First-principles data

CmO2 in Fm-3m, cubic
functional: PBEsol+SOC
remark: doubtful
D(E) averaged from about 0.2 eV below to about 0.2 eV above EF: 0.665 states/eV per atom

niobium molybdenum telluride Nb2MoTe6 in C2/m, monoclinic, 2D sheet, 2L
functional: rev-vdW-DF2
D(E) averaged from about 0.2 eV below to about 0.2 eV above EF: 0.402 states/eV per atom

Ti2PBi(11-20) slab in P6_3/mmc, hexagonal, d_slab = 9.1 Å
functional: PBEsol
D(E) averaged from about 0.2 eV below to about 0.2 eV above EF: 0.710 states/eV per atom

YScAuAg, (110) film, about 10 Å thick
functional: MS0
D(E) averaged from about 0.2 eV below to about 0.2 eV above EF: 0.840 states/eV per atom